First-principles data

* wurtzite GaN with Sc on an Ga site paired with a vacant N site at the 180° domain wall on (21$\bar{3}$0), an IDB* with a kink every 2½ cells, whose step moves those kinks, charge +1, defect at (0.333, 0.667, 0) and (0.333, 0.667, -0.5) of the non-polar parent's cell, one defect per 87 Å² of wall: r²SCAN+rVV10 (remark: not checked against measurements) ΔE‡ for motion of the undefected domain wall, same area of wall 1.138 eV
* c-CH$_2$CHCHCHCHCH/Ir(111): rev-vdW-DF2 d(C_ads–Ir_surf), shortest 2.14 Å, longest C–C bond in the adsorbed species 1.51 Å
* gas-phase dissociative electron attachment e⁻ + Sc(OMe)2 → Sc(OMe)⁻ + OCH3: B2GP-PLYP-D3(BJ)//ωB97X-D3(BJ) (remark: not checked against measurements) 0 K thermochemical limit for the reaction 4.39 eV
* gas-phase dissociation c-C4F7 → C4F6 (SMILES FC1(F)[C]C(F)(F)C1(F)F) + F, parent molecule: heptafluorocyclobutyl radical: ωB97M-V//ωB97X-D3(BJ) (remark: not checked against measurements) 0 K bond dissociation energy 5.32 eV
* Cu (space group Fm-3m), solute Mn on the (111) surface, unreconstructed, with the B step (close-packed, with a triangular microfacet), on the vicinal (332) surface with terraces 11.7 Å wide, one Mn per 7.6 Å of step, with Mn in place of a top-layer Cu atom at the step's foot: RPBE on rescaled PBEsol geometries μ(Mn) 3.8 μ_B
* TiC (100), bare, reaction HfCl4 → HfCl3* + Cl*, 1.21 nm² cell, gas at 10 Pa: transition-state theory on r²SCAN+rVV10 (remark: this method missed its lab check on sticking probabilities; the product can fall back, so it assumes a further step that takes 1 s) log10 of the site-normalised net rate (s⁻¹) at 150 °C, parallel reactions not considered -17.7, log10 of the site-normalised net rate (s⁻¹) at 250 °C, parallel reactions not considered -14.1, log10 of the site-normalised net rate (s⁻¹) at 350 °C, parallel reactions not considered -11.6, log10 of the site-normalised net rate (s⁻¹) at 450 °C, parallel reactions not considered -9.8
* amorphous In-Ga oxide (In:Ga = 1:2), Ga atom (bonded to 5 O; 3.62 Å from the defect) at interstitial H (charge +1; as a hydroxyl; nearest metals Ga at 2.5 Å, Ga at 2.5 Å, Ga at 2.7 Å, Ga at 3.3 Å and Ga at 3.5 Å): HSE06 on r²SCAN geometries (remark: such values missed their lab check; a learned potential made the glass) ⁷¹Ga quadrupolar coupling constant C_Q -16.7 MHz
* H at an interstitial site in amorphous In-Zn oxide (In:Zn = 1:3 at. ratio), 153-atom sample no. 6: HISS + transition-state theory with r²SCAN prefactors (remark: a learned potential made the glass; the activation energy is too high, to judge by measurements; the highest saddle's energy is only estimated) log₁₀(D / cm² s⁻¹) in charge state +1 at 100 °C -20.1, log₁₀(D / cm² s⁻¹) in charge state +1 at 200 °C -16.2, log₁₀(D / cm² s⁻¹) in charge state +1 at 300 °C -13.7, log₁₀(D / cm² s⁻¹) in charge state +1 at 400 °C -11.9